r2SCAN meta-GGA predicts that Pt$_{2}$ZnO (Cmcm) (NSP calculation) has a volume of 13.1 Å³/atom.
RPBE gives CoPd(100) surface (Cmcm) a work function of 4.44 eV.
r²SCAN+rVV10 predicts that Na$_{2}$S·5H$_{2}$O(010) surface (Cmcm) has a surface energy of 0.44 J/m2.
r2SCAN meta-GGA predicts that Mg$_{3}$MoO$_{4}$(SO$_{4}$)$_{2}$ (I4$_{1}$/amd) has a volume of 11.0 Å³/atom.